DFT results

Zn₄Mg₂Se₃S₂Te [P1] | r2SCAN | mean electronic relative permittivity 5.538 | long-wavelength refractive index (mean over directions) 2.353
ZnMgGeO₄ [Imma] | HLE16 | mean electronic relative permittivity 3.204 | long-wavelength refractive index (mean over directions) 1.790